compound  space group  case  lab value  theory  remark  result
BaCa2Zn3O3S3  No. 146  -  -  PBEsol  -  volume 18.0 Å³/atom
SrLa2S2F4  I4/mmm  -0.5% biaxial strain in the (001) plane  -  HISS+SOC  -  volume 17.9 Å³/atom
Cs2PdS2  No. 71  -  -  r2SCAN+D3(BJ)-ATM  -  formation energy -1.13 eV/atom
In2GaAlP4  No. 8  -  Al0.25Ga0.25In0.5P (alloy, F-43m): band gap 2.25 eV (disordered alloy, at direct-indirect crossover composition)  GW (G0W0 from HSE06)  -  theoretical band gap 2.11 eV
RbAgAsCl6  No. 5  -  -  HSE06  -  formation energy -0.86 eV/atom
LiAu2Si  No. 225  -  -  r2SCAN  -  volume 15.1 Å³/atom
TaMoNiAl  No. 216  -  -  r2SCAN  -  lattice constant a 6.166 Å; density 10.27 g/cm³; mean distance to the nearest neighbour 2.670 Å
CuHg2GaSe4  No. 82  -  -  RPA@r2SCAN  -  formation energy -0.40 eV/atom
CsBiSTe  R3m  -  -  GAM  -  theoretical smallest direct gap 1.325 eV
A-La2O3  -  biaxially strained by +0.8% in the (10-10) plane  unstrained La2O3 (P-3m1): refractive index 2  HSE06+BSE  doubtful  binding energy of the lowest direct exciton 0.494 eV; refractive index at 589 nm with excitons 2.207
LiTaF6  No. 225  -  -  r2SCAN  -  density 4.187 g/cm³; mean distance to the nearest neighbour 1.917 Å; lattice constant a 7.823 Å; mean distance from the Ta site to its 6 nearest neighbours 1.905 Å
PbCd3TeSSe2  Cm  -  -  PET-OMat-S (machine-learned potential)  -  formation energy -0.51 eV/atom
Cu2HgIn2SeS4  No. 8  -  -  HSE06  -  mean electron effective mass 0.11 m_e
MgZrNi2  No. 225  -  -  vdW-DF2  without LO-TO splitting  highest zone-center phonon frequency 294 cm-1
W2Ru3Al3  No. 187  -  -  HSE06  -  theoretical band gap 0.00 eV
Ag2HfSe3  No. 44  -  -  HSE06  doubtful: it includes the strain energy of another functional's geometry  formation energy -0.74 eV/atom
CsKNaLiTe2  Pmm2  -  -  r2SCAN  -  density 3.505 g/cm³; mean distance to the nearest neighbour 3.260 Å; mean distance from Na to its 4 nearest neighbours 3.033 Å; mean distance from Li to its 4 nearest neighbours 3.033 Å
In2Ga2AsP2Sb  P2  at 0.5 GPa  -  PBEsol  -  volume 25.2 Å³/atom
YbOCl  No. 166  at 4 GPa  -  r2SCAN+D3(BJ)  -  lowest optical phonon at the zone centre (negative if imaginary) 82.40 cm⁻¹
CuPd2In3  No. 164  -  -  HSE06  -  theoretical band gap 0.00 eV
Mg2SiO4  No. 36  at 10 GPa  Mg2SiO4 (forsterite, Pnma) at ambient pressure: optical gap 7.5 eV (single crystal, onset of absorption, possibly excitonic, band gap may be higher, optical transmission)  PBE0  -  theoretical band gap 8.09 eV
Ge7C  No. 6  -  -  r2SCAN  -  volume 19.8 Å³/atom
SnSi2  No. 12  -  -  PBEsol  without LO-TO splitting  highest zone-center phonon frequency 492 cm-1
B5N4P  No. 82  under uniaxial strain of +2.4% in the [001] direction  -  PBEsol  -  volume 7.0 Å³/atom
SrNiZn2  R3m  -  -  r2SCAN  without LO-TO splitting  highest zone-center phonon frequency 230 cm-1
V4InZnC2  No. 187  -  -  WC  -  density of states within about 0.2 eV of the Fermi level 0.484 states/eV per atom
Sr2Ge  No. 225  -  -  WC  doubtful: the gap is so narrow that the bands may be inverted  mean electron effective mass 0.51 m_e
AlB2N3  Imm2  at 6 GPa  -  HSE06  -  theoretical smallest direct gap 4.790 eV
Cd2Hg2S3Te  No. 7  -  -  HSE06  -  theoretical band gap 1.11 eV
In4P3As  Amm2  -  -  PBEsol  without LO-TO splitting  highest zone-center phonon frequency 316 cm-1
VNi5  No. 65  -  -  PBEsol  -  lowest optical phonon at the zone centre (negative if imaginary) 182.8 cm⁻¹
ordered SiS0.5Se1.5  No. 5  -  -  r2SCAN  -  theoretical smallest direct gap 2.947 eV